Calculated properties

| crystal | symmetry | method | Voigt–Reuss–Hill shear modulus [GPa] | Hill-averaged Young's modulus [GPa] | maximum zone-centre vibrational frequency of the computational cell [1/cm] | E − E(R3m ordering) [meV per atom] |
|---|---|---|---|---|---|---|
| Al2PAs | F-43m | PET-OMAD-S (machine-learned potential) | 38.67 | 99.15 | 410.6 | -0.097 |